Calculated properties

wurtzite Al0.75Sc0.25N in which Be replaces 12.5% of the cations and 4.17% of the N sites are left vacant for charge compensation, stress-free, one quasi-random Al30Sc12Be6N46 cell
functional: DFT-PBEsol
remark: the same calculation in r2SCAN+rVV10 missed its lab check; functionals disagree widely
kt2 (electromechanical coupling): 20.2 %

wurtzite AlN co-doped with Sr (8.33% of cation sites) and Ge (8.33% of cation sites), stress-free, one quasi-random Al40Sr4Ge4N48 cell
functional: hybrid DFT (HSE06)
remark: the same calculation in r2SCAN+rVV10 missed its lab check
kt2 (electromechanical coupling): 5.1 %

wurtzite Al0.75Sc0.25N with Ca on 6.25% of the cation sites and compensating vacancies on 2.08% of the N sites, stress-free, one quasi-random Al33Sc12Ca3N47 cell
functional: DFT (r2SCAN)
remark: the same calculation in r2SCAN+rVV10 missed its lab check
kt2 (electromechanical coupling): 23.5 %

wurtzite GaN in which Mg replaces 12.5% of the cations and 4.17% of the N sites are left vacant for charge compensation, stress-free, one quasi-random Ga42Mg6N46 cell
functional: hybrid DFT (HSE06)
remark: not checked against measurements
kt2 (electromechanical coupling): 3.2 %

neodymium-doped wurtzite AlN (33.3% of cation sites), stress-free, one quasi-random Al32Nd16N48 cell
functional: DFT-PBEsol
remark: the same calculation in r2SCAN+rVV10 missed its lab check
kt2 (electromechanical coupling): 7.9 %

wurtzite AlN with In on 8.33% of the cation sites, (0001) film at -3% biaxial strain, one quasi-random Al44In4N48 cell
functional: DFT (r2SCAN)
remark: the same calculation in r2SCAN+rVV10 missed its lab check
kt2 (electromechanical coupling): 2.3 %

calcium-doped wurtzite ZnO (33.3% of cation sites), stress-free, one quasi-random Zn32Ca16O48 cell
functional: DFT (r2SCAN)
remark: not checked against measurements
kt2 (electromechanical coupling): 22.4 %

wurtzite Al0.67Sc0.33N with Si on 8.33% of the cation sites and C on 8.33% of the anion sites, stress-free, one quasi-random Al28Sc16Si4C4N44 cell
functional: r2SCAN+rVV10
remark: this method missed its lab check
kt2 (electromechanical coupling): 22.0 %